Calculations on the metal atom (of those within 4 Å) whose 1s level changes most at an O vacancy (charge +2) in amorphous GaZnO_x (Ga/Zn = 5/1) with LAK on r2SCAN geometries (remark: such values missed their lab check; a learned potential made the glass; most sites include a lasting rearrangement of the glass) yield a mean absolute ⁶⁷Zn quadrupolar coupling constant C_Q over 7 sites where that atom is Zn of 30.4 MHz, a minimum absolute nuclear quadrupole coupling constant C_Q of zinc-67 among 7 sites where that atom is zinc of 17.8 MHz, a largest absolute ⁶⁷Zn quadrupole coupling constant C_Q among 7 sites occupied by Zn of 45.9 MHz and a standard deviation (1σ) of the magnitude of the ⁶⁷Zn quadrupolar coupling constant C_Q over 7 Zn sites of 13.0 MHz.